| Formula | Space group | Case | Functional | Cleaving energy [J m⁻²] |
|---|---|---|---|---|
| antimony(III) selenide | Pnma | ultrathin sheet, layer count 2 | PBE+D3 | 0.44 |